Computed values

formula, symmetry, case, method, result, measured
HfScRh2Cu2Si4, C222, -, r2SCAN, average bond length from Hf to its 16 closest atoms 3.046 angstrom, -
TeSe2, C2, -, rVV10, formation energy per atom -0.02 eV atom⁻¹, -
Ti₂Se, P6₃/mmc, -, optB86b-vdW, density of states within about 0.2 eV of the Fermi energy 0.647 states/eV per atom, -
Ir2AgZn4, Cmmm, -, r2SCAN+SOC, density of states within about 0.2 eV of the Fermi energy 0.277 states/eV per atom, -
CdIn₂GeSb₂As₂, Fmm2, -, PET-OMat-S+D3(BJ) (machine-learned potential), bulk elastic modulus 49 GPa, -
α′-gallium(III) sulfide, Cc, -, SCAN+rVV10, computed lowest direct band-gap energy E_dir 2.295 eV, band gap 3.2 eV
LaIr2B2N, I4/mmm, "+1.6% uniaxial strain along [001], other dimensions held", HSE06, computed E_g 0.00 eV, -
ordered HfPtZn₀.₅Hg₀.₅, C2/m, -0.8% biaxial strain in the (001) plane, r2SCAN, minimum optical phonon frequency ω_min at the Γ point (imaginary modes negative) 55.69 cm-1, -
RaS₂, C2/c, -0.8% biaxial strain in the (001) plane, HISS, computed E_g 3.39 eV, -
MgPbSSe, P6̄m2, -, r2SCAN+rVV10, cell length a 3.928 angstrom; unit-cell edge length c 13.91 angstrom; ρ_calc 6.119 g/cm^3; mean nearest-neighbor separation 2.808 angstrom, -
Ta₂RuNiSn₂, I4̄2d, -, r2SCAN, m_h* (harmonic average over directions) 0.539 m0, -
Nb₄Rh₄Sn₃Sb, P4̄3m, +1% biaxial strain in the (111) plane, r2SCAN+SOC, volume 19.8 Å3/atom, -
Sc₂AsTe, P6₃/mmc, "-3% biaxial strain in the (0001) plane, other dimensions held", r2SCAN+D3(BJ)-ATM, density of states within about 0.2 eV of the Fermi energy 0.481 states/eV per atom; E_strained − E_unstrained 25.16 meV atom⁻¹; average of the two in-plane principal stresses (tension taken as positive) -6.391 GPa, -
SrNi₂Si, R3̄m, -, HSE12, volume 18.1 Å3/atom, -
C54 titanium digermanide, Fddd, -, r2SCAN, formation energy per atom -0.40 eV atom⁻¹, -
MoO3, P63, +2.4% biaxial strain in the (10-10) plane, PBEsol, ε_s 16.0, "unstrained MoO3 (phase not stated): static permittivity 12 (77 K, at 10 kHz)"
Bi2O2Te, I4/mmm, +3% uniaxial strain along [001], HSE03, "density of states within about 0.2 eV of the Fermi energy 0.047 states/eV per atom; E_strained − E_unstrained 4.851 meV atom⁻¹; uniaxial stress (+ tensile, − compressive) 2.557 GPa", -
AlGaSnI6, R3, -, HSE06+D3, ρ_calc 4.162 g/cm^3; mean nearest-neighbor separation 2.630 angstrom; cell length a 7.477 angstrom; unit-cell edge length c 24.15 angstrom; average bond length from Ga to its 4 closest atoms 2.610 angstrom; average bond length from Al to its 4 closest atoms 2.529 angstrom, -
ordered YHfGe₀.₅Si₀.₅, P4mm, on the lattice of Y2Ti2GeSi, r2SCAN, ρ(300 K) 56.7 μΩ-cm, -
In₄Sn, C2/m, +0.75% biaxial strain in the (001) plane, HSE06, computed E_g 0.00 eV, -
Cd2AsI, I-42d, -, PBEsol, formation energy per atom -0.31 eV atom⁻¹, -
ZnPbF₆, R3̄, +3% uniaxial strain along [1-100], HSE06, minimum optical phonon frequency ω_min at the Γ point (imaginary modes negative) 74.54 cm-1, -
BiGaAlAs₃, C222₁, -, MACE-MPA-0 (machine-learned potential), volume 27.3 Å3/atom, -
YPd₂CuGa₂, P3̄m1, -, r2SCAN-L, volume 17.2 Å3/atom, -